First-principles data

* NiFe, (001) film, about 9 Å thick ({110} on the underlying cubic axes): DFT-PBE vacuum work function 4.3 eV